Simulation summary

Calculations on cubic WMnFeZn [#216] with MACE-MPA-0 (machine-learned potential) yield a lowest optical phonon frequency at Γ (imaginary shown as negative) of 150.1 cm⁻¹. With MACE-MPA-0 (machine-learned potential), we obtain for K4IrS4 [C2/m] (remark: not the ground state) a heat of formation of -0.77 eV per atom.